Relaxed structures from a DFT study of the gas-phase protolysis SiH2(N(CH3)2)(OCH3) + CH3OH → SiH(N(CH3)2)(OCH3)2 + H2

They can include metastable forms and fragments. Learned potentials proposed many of the starting structures.

A free molecule (4 C, 13 H, 1 N, 2 O and 1 Si atoms, singlet), relaxed in ωB97X-D3(BJ):
21
pbc="F F F"
C 1.586 -1.987 0.321
H 2.641 -2.289 0.234
H 1.34 -1.86 1.389
H 0.957 -2.801 -0.084
O 1.402 -0.78 -0.396
Si -0.1 -0.147 -0.615
H -0.962 -1.102 -1.36
O 0.132 1.218 -1.489
C 0.896 1.228 -2.684
H 0.513 0.492 -3.414
H 1.955 1 -2.48
H 0.826 2.231 -3.133
N -0.849 0.168 0.877
C -2.287 0.119 1.049
H -2.742 1.128 1.048
H -2.552 -0.369 2.005
H -2.75 -0.462 0.236
C -0.147 0.905 1.912
H 0.936 0.891 1.72
H -0.47 1.963 1.959
H -0.325 0.452 2.905
